Ir2AgZn9 (P4/mmm, No. 123), substitutional nickel impurity at the zinc site (NiZn) (site 1 of 4), on 1 of 36 sublattice sites; r2SCAN+rVV10 (remark: doubtful: it includes the strain energy of another functional's geometry); ΔE_sub -0.21 eV